Calculated properties

Compound, Symmetry, Case, Method, Remark, Surface energy σ [J/m2]
(001)-oriented anticotunnite magnesium silicide surface, -, -, DFT (r2SCAN), -, 0.81
monoclinic potassium hydrosulfide (KSH), "P2_1/m, no. 11", (111) facet, r²SCAN+rVV10, -, 0.26
(001)-oriented monoclinic SnCdAg2Se3S surface, "Cm, no. 8", -, DFT (r2SCAN), -, 0.23
(010)-oriented monoclinic Sn2NaSe3 surface, "C2/m, no. 12", -, r²SCAN+rVV10, -, 0.36
(14-50)-oriented rhombohedral Pd4Zr3 surface, "R-3, no. 148", -, r²SCAN+rVV10, -, 1.83
KNaBi2Ti4O12, Amm2, (001) surface, DFT (r2SCAN), may be polar, 1.12
Sc2PtSi, Fm-3m, (311) surface, DFT (r2SCAN), perhaps lowered by a distortion, 1.17
(001)-oriented orthorhombic CuTi4O2 surface, "Cmcm, no. 63", -, DFT (r2SCAN), -, 1.84
Er5Ge3N, P63/mcm, (11-22) surface, DFT (r2SCAN), -, 1.25
(010)-oriented trigonal WHf5Sr24O36 surface, "P-3, no. 147", -, DFT (r2SCAN), -, 0.98
HoAu3(NO2)4(NO3)16, P-1, (010) surface, r²SCAN+rVV10, may be polar, 0.32
(10-13)-oriented α-hafnium surface, -, -, DFT (r2SCAN), -, 2.12
(011)-oriented orthorhombic In2Y5O2 surface, "Imma, no. 74", -, DFT (r2SCAN), -, 0.92
V5Si3, I4/mcm, (001) surface, DFT (r2SCAN), -, 2.45
(10-1)-oriented monoclinic Nb2SeF14 surface, "P2_1/c, no. 14", -, r²SCAN+rVV10, -, 0.14
Ag2SnTe3, Cc, (021) surface, r²SCAN+rVV10, perhaps lowered by a distortion, 0.39
(170)-oriented orthorhombic ScSi3 surface, "Cmcm, no. 63", -, DFT (r2SCAN), -, 1.12
Be15Sn16CP32, P-4, (111) surface, DFT (r2SCAN), -, 0.81
(100)-oriented orthorhombic BeZnO2 surface, "Pna2_1, no. 33", -, DFT (r2SCAN), -, 1.20
(111)-oriented cubic SnPdMgLi surface, "F-43m, no. 216", -, DFT (r2SCAN), -, 0.83
(112)-oriented orthorhombic ZnCu2Y2 surface, "Immm, no. 71", -, DFT (r2SCAN), -, 1.19
(111)-oriented orthorhombic IrNb36Si23 surface, "Pmm2, no. 25", -, DFT (r2SCAN), -, 2.42
(010)-oriented orthorhombic PtCuBiS2 surface, "Cmc2_1, no. 36", -, DFT (r2SCAN), -, 0.44
AgGa16Sn7O32, Cm, (11-2) surface, DFT (r2SCAN), may be polar, 0.92
(0001)-oriented C40 Sn2Hf surface, -, -, DFT (r2SCAN), -, 1.30
(101)-oriented tetragonal Cu9BaGe4 surface, "I4/mcm, no. 140", -, DFT (r2SCAN), -, 1.23
(111)-oriented orthorhombic AlZn3Zr2 surface, "Pmm2, no. 25", -, DFT (r2SCAN), -, 1.63
(100)-oriented tetragonal HgCs2SiTe4 surface, "I-42m, no. 121", -, r²SCAN+rVV10, -, 0.28
(20-1)-oriented monoclinic Sb3Te2S2 surface, "C2/m, no. 12", -, r²SCAN+rVV10, -, 0.26
tetragonal lithium iron(III) oxide (LiFeO2), "P4_12_12, no. 92", (101) facet, r²SCAN+U, may be polar, 1.28
As2Se6S, C2/m, (201) surface, r²SCAN+D4, -, 0.33
(100)-oriented monoclinic Zn2Ti4O surface, "C2/m, no. 12", -, DFT (r2SCAN), -, 1.75